Simulation summary

Si(001) 2×1 surface without co-adsorbates, reaction H* + Cl* → HCl(g) (recombinative desorption) at the two atoms of one dimer (Si-H and Ge-Cl), 2.36 nm² surface cell / HSE06-D3(BJ)//r²SCAN+rVV10 (remark: not checked against measurements) / energy of reaction to the separated products: 2.25 eV